Calculated properties

Ga2ScYN4 [R-3m] | rVV10 | mean electron effective mass: 0.46 electron masses
AlCuSSe [Pmm2] | r2SCAN | volume: 19.8 Å³ per atom